[LAK on r²SCAN geometries] a-InGaZnO4 obtained at a quenching rate of 3 K ps⁻¹, O atom (bonded to 1 In, 1 Ga and 1 Zn; 2.61 Å from the defect) at interstitial H (charge -1; as a hydroxyl; nearest metals Zn at 2.2 Å, In at 2.6 Å, Ga at 2.6 Å, In at 2.7 Å and In at 2.8 Å) (remark: such values missed their lab check; a learned potential made the glass; metals trap two of the electrons, and in HSE06 such forms are almost never as stable as charge +1; includes a lasting rearrangement of the glass): quadrupole coupling C_Q of ¹⁷O = 4.47 MHz